r²SCAN predicts that the Mg–vacancy complex (Mg_{Zn}–V_{Ga}) in monoclinic InGaZnO4 (indium gallium zinc oxide) (#10) (Ga/Zn row ordering, q = -3) has a Bader charge of Zn (one atom 4.3 Å from the defect's centre) of 1.31 e.